{"compound": "BaBiAs", "space_group": "P21/m", "method": "r²SCAN", "V/N [Å³ per atom]": 34.1}
{"compound": "ZrVGe", "space_group": "P4/nmm, #129", "method": "PBEsol", "V/N [Å³ per atom]": 16.4}